First-principles data

Calculations on neutral antisite Ge on the Fe sublattice in orthorhombic Mn2FeGe3 (Cmmm, #65) (36 atoms per supercell, pure elements as reference) with r2SCAN+rVV10 yield a formation energy of 2.27 eV. With HSE, we obtain for a Sb-for-Te substitution (next to 3 Ga) in a sheet of In2Ga4Te3S3 (substitution level 1/9) (remark: doubtful: the k-mesh, or the interpolation on it, may be too coarse) a work function of 5.40 eV. Calculations on Ge substituting for C (site 2 of 4) in Ta4Nb3C7 (R-3m) (3.57% Ge) with GGA-PBEsol yield a density of states within about 0.4 eV of the Fermi level of 0.331 states/eV per atom. Calculations on Zn substituting for Pd in NbRh2Pd (P4/mmm) (1 in 8) with HSE (remark: doubtful: it includes the strain energy of another functional's geometry) yield a substitution energy of -0.28 eV. With LDA, we obtain for monoclinic ZnGePAs (Cc, #9) a mean electron effective mass of 0.05 electron masses. With GGA-PBEsol, we obtain for triclinic TaV2Ir3Rh3Co3 (P-1, #2) a bulk modulus of 303 GPa. Calculations on the (001) surface of TaPt3Ni (C2/c) (8.9 Å film) with HSE12s yield a computed band gap of 0.00 eV. Calculations on the (110) facet of tetragonal Sc2CoIn (P4/mmm, #123) (slab thickness = 8.9 Å) with vdW-DF2 yield a computed band gap of 0.00 eV. With rMS-RPBEl, we obtain for Mg6Pd8SbAs (P2/m) a computed band gap of 0.00 eV. Calculations on Fe3Pt4Cu (P4/mmm) with LDA yield a density of states within about 0.4 eV of the Fermi level of 0.893 states/eV per atom, a spin polarisation near the Fermi level of -11.11 % and a largest spin moment on one atom of 2.731 μB. With HSE, we obtain for the (100) facet of tetragonal Ag2In2Sn (P4/mbm, #127) (slab thickness = 4.1 Å) a work function of 3.99 eV. With GGA-PBEsol, we obtain for the (100) facet of tetragonal NaAg2Cl3 (I4/mmm, #139) (slab thickness = 9.7 Å) an electron affinity of 3.74 eV. Calculations on orthorhombic VSnS4 (Imma, #74) with r2SCAN+rVV10 yield a net magnetic moment of 0.18 μB per atom. With PET-OMat-S (machine-learned potential), we obtain for Ag4TeSe3S2 (Cm) a bulk modulus of 54 GPa. Calculations on a (101) slab of La3Ti2N6 (roughly 8 angstroms thick, using the ordered phase's crystallographic axes, outermost titanium atoms replaced by vanadium) with HISS yield a computed smallest direct gap of 1.829 eV. Calculations on KInS (Cmcm) with HISS yield a computed band gap of 0.00 eV.